According to r2SCAN-D4/SMD//B3LYP-D4, the oxidation of the Ge-Si bond in the SiGe cluster model GeH(SiH3)2-SiH3 by aqueous peracetic acid (extra explicit H2O: 3, etchant: 1 mol/L, mechanism: one-step oxidation) (remark: this method missed its lab check) has a TS free energy vs. isolated reactants (Ge-O and Si-O made, Ge-Si and O-O broken, with 4 H transfers) at 25 °C of 66.7 kJ/mol.

At the ωB97M-V/SMD//B3LYP-D4 level, Ge-H oxidation of GeH(GeH3)2-H (Ge cluster model) by Br2(aq) (extra explicit H2O: 3, etchant: 1 mol/L, mechanism: one-step oxidation) (remark: this method missed its lab check; no saddle was found, so a constrained structure stands in for it) shows a Gibbs free energy of the transition state (Ge–Br and H–Br formation, Ge–H and Br–Br cleavage) relative to the separated reactants at 25 °C of 30.9 kJ/mol.

At the ωB97M-V/C-PCM//B3LYP-D4 level, the aqueous oxidation of the Si-Si bond of SiH3-SiH3 (a cluster model of silicon) by H2O2 with H3O⁺ (extra explicit H2O: 3, etchant: 1 M and preassociated, oxidation: single-step) (remark: this method missed its lab check) shows a free-energy barrier relative to infinitely separated reactants, 2 Si-O bonds form, Si-Si breaks, O-O breaks, 2 H transfers, 25 °C of 140.0 kJ/mol.